r2SCAN gives Sr2Zn(SeO3)3 (P-1) a calculated smallest direct gap of 4.47 eV.
HSE06 predicts that V2Se3 (P21/m) has a calculated smallest direct gap of 1.07 eV.
HSE06 predicts that BaGeS3 (C2/m) has a calculated smallest direct gap of 3.22 eV and a bandgap calculated with spin–orbit coupling (SOC) of 3.20 eV.
HSE06 gives Li2PuSbSe4 (P2/m) a calculated smallest direct gap of 1.39 eV.
r2SCAN gives YWN3 (C2/m) a calculated smallest direct gap of 1.05 eV and a bandgap calculated with spin–orbit coupling (SOC) of 0.87 eV.
Measurements on GaSe (hexagonal layered) find a band gap of 2.03 eV (direct). Measurements on GaSe (phase not stated) find a smallest direct gap of 2.0 eV (single crystal, 298 K, E0 reflection peak at zone centre, same for both polarizations). HSE06 predicts that GaSe (C2/m) has a calculated smallest direct gap of 2.16 eV and a bandgap calculated with spin–orbit coupling (SOC) of 2.15 eV.
HSE06 predicts that CuMgF5 (C2/c) has a calculated smallest direct gap of 3.63 eV.
HSE06 gives RbK3S2 (P-4m2) a calculated smallest direct gap of 3.24 eV and a bandgap calculated with spin–orbit coupling (SOC) of 3.16 eV.